crystal  symmetry  system  theory  remark  result
gas-phase dissociative ionization e⁻ + GaMe2Ph → GaMePh + CH3⁺ + 2 e⁻  -  -  CCSD(T)//ωB97X-D3(BJ)  not checked against measurements  thermochemical threshold Eth(0 K) 13.12 eV
unsupported 6-cation-layer (111) slab cleaved from ferroelectric o-ZrO₂ (Pca21)  -  polar axis c, with 1 × (OH⁻ added on the positive face and H⁺ added on the negative face), doped with 1 Al for Zr and 1 interstitial H per 46 Å² cell, dopants in the outermost cation layer at the polarization's positive face  LDA on r2SCAN+rVV10 geometries  not checked against measurements  energy of solution of aluminum from corundum and H₂O, forming monoclinic ZrO₂ -0.422 eV per Al
rutile GeO2  P42/mnm  Ag migration by the interstitial mechanism, path: the lowest for long-range travel along one line, charge +2  PBEsol  not checked against measurements  migration energy 0.28 eV; migration volume ΔVm = ∂Em/∂P -0.6 Å^3
diamond (carbon)  -  Mg on a lattice site complexed with O on a lattice site, charge +1, spin 3/2, about Cs symmetry, nucleus: C with 4 C at 1.52 to 1.55 Å, 4.74 Å from the atom with the most spin, mean of 4 alike  PBEsol on HSE06 geometries  the ground state is unsure  isotropic ¹³C hyperfine coupling constant 6.95 MHz; ¹³C anisotropic hyperfine parameter b (A∥ = a + 2b) 1.66 MHz; Voronoi spin population of the atom 0.036 electrons
Os  P63/mmc  Ni migration by the vacancy mechanism, on Os's site, paired with a vacancy of Os  RPBE on r2SCAN geometries  the same calculation in r2SCAN missed its lab check on differences between solutes  activation energy for diffusion including vacancy formation, thermal equilibrium vacancies 5.52 eV; diffusion activation energy at constant vacancy concentration 2.44 eV
gaseous SiHFI2  -  name: fluorodiiodosilane  G0W0@ωB97X-D3(BJ)//ωB97X-D3(BJ)  -  binding energy of occupied level 1, counted from the highest, with levels of like energy grouped 10.0 eV; binding energy of occupied level 2, counted from the highest, with levels of like energy grouped 10.5 eV; binding energy of occupied level 3, counted from the highest, with levels of like energy grouped 10.9 eV; binding energy of occupied level 4, counted from the highest, with levels of like energy grouped 12.1 eV; binding energy of occupied level 5, counted from the highest, with levels of like energy grouped 12.9 eV; binding energy of occupied level 6, counted from the highest, with levels of like energy grouped 15.8 eV
amorphous HfO₂ with 6.7 F atoms/nm²  -  surface Hf atom (bonded to 5 O and F, and to F of the adsorbate; 3.2 Å below the adsorbate-free surface's top heavy atom) beside reacted ClF3 (split into ClF2 (on Hf) and F (on Hf)), coverage 0.84 per nm²  r2SCAN ΔSCF on r2SCAN+rVV10 geometries  its lab check passed, but had no case like this; one small patch, and a learned potential made the glass; the surface is metastable, as it has a lower form; its calibration, in a metal, may not carry over; other products may be lower; less sure for a transition metal in a compound  EB(Hf 4f7/2) (adsorbate-free surface E_vac = 0, calibrated to one experimental line) 22.50 eV
silicon (001) (clean, 2x1 reconstruction)  -  band of the twist of SiH2 bonded to Cl and Ge (one mode per cell) at the reacting site after the step SiH3Cl(g) → SiH2Cl* + H* (at the two atoms of one dimer (bare Si and bare Ge)), 2.4 nm² cell  PBEsol  the product may have lower forms  harmonic vibrational wavenumber ν̃ 639 cm^-1